Simulation summary

Q: What does DFT (PBEsol) give for AuFe [R-3m] (no spin) (remark: doubtful)?
A: The relative energy vs. the run started from ferromagnetic order is 698.7 meV per Fe atom.

Q: What does HLE17 give for Al2BCZr6 [R-3m]?
A: The DOS near E_F (about ±0.4 eV) is 0.554 states/eV per atom.

Q: What does r2SCAN meta-GGA give for C2Sc3Y3 [C2/m] (C2/m order with 61% unlike pairs)?
A: The D_calc is 3.898 g/cm3, the mean nearest-neighbor separation is 2.350 Å, the lattice parameter along the a axis is 5.923 Å, the cell parameter along the b axis is 10.84 Å, the c is 5.938 Å and the conventional unit-cell parameter β is 108.0 deg.

Q: What does DFT (PBEsol) give for ordered Mg0.25Zn0.75CN2 [R-3m]?
A: The formation energy from the elements is -0.19 eV atom⁻¹.